DFT results

- cubic PdRhTi₆ (space group Pm-3): r2SCAN VRH shear modulus G 12.87 GPa, Young's modulus (Voigt–Reuss–Hill average) 37.54 GPa, C11 191.1 GPa, C12 132.7 GPa, C44 6.89 GPa, isotropic Poisson ratio (VRH) 0.459